Simulation summary

Calculations on iron aluminum oxide (FeAl2O4) [I41/amd] with harmonic phonons in HSE06 (with PBEsol+U's Born charges) yield a HSE06 mean phonon frequency ⟨ω⟩ of 441 1/cm, a HSE06 zero-point energy of 81.9 meV atom⁻¹, a HSE06-calculated lowest vibrational frequency among modes that double the unit cell (negative for an unstable mode) of 90 1/cm, a highest HSE06 phonon frequency of 809 1/cm and a HSE06-calculated mean force constant of the iron sublattice of 188.6 N/m.

With r²SCAN, we obtain for the (11-20) surface plane of Y-Au-Zn compound YAu2Zn3 [P6/mmm] an E_surf of 1.19 J/m².